Calculated properties

orthorhombic GaAlB2P4 (Amm2), (001)-plane biaxial strain: -3% by AM05 => calculated band gap 0.2 eV
tetragonal WRu2Cu (P4/mmm), at the lattice parameters of WPt2Cu by DFT-PBEsol (remark: doubtful) => mean Fermi velocity 3.524 10⁵ m/s
hexagonal Hf4SiC2P (P-6m2) by DFT-HSE06 => density of states within about 0.2 eV of the Fermi level 0.256 states/eV per atom
orthorhombic Ba4Mg2CuAuSn4 (Imm2) by DFT-HSE06 => formation energy -0.6 eV per atom
monoclinic Pb3ZnSTe2Se (Pm) by PET-OMAD-S (machine-learned potential) => transverse speed of sound in a polycrystal 1.324 km/s, elastic Debye temperature 142.2 K
TaZrS3Te (P3m1), on the lattice of TaMoS3Te by r2SCAN-L => density of states within about 0.2 eV of the Fermi level 0.862 states/eV per atom
rhombohedral FrYSe2 (R-3m) by DFT-HSE06 => calculated band gap 2.7 eV
tetragonal LaYSbC2 (I4mm), at the lattice parameters of LaYSbO2 by DFT-r2SCAN => mean distance to the nearest neighbour 2.594 Å, mean distance from the C site to its 4 nearest neighbours 2.422 Å
monoclinic Y5InN6 (P2/m) by PET-MAD-S 1.6 (machine-learned potential) => elastic Debye temperature 550.8 K
Ca2Fe2OS2F2 (I4/mmm) by optB88-vdW (remark: doubtful: it includes the strain energy of another functional's geometry) => formation energy -2.4 eV per atom
Au2HPS4 (P1), +2% biaxial strain in the (001) plane by DFT-r2SCAN => static dielectric constant 5
CsInBr2 (R-3m) by DFT (LDA) => volume 38 Å³ per atom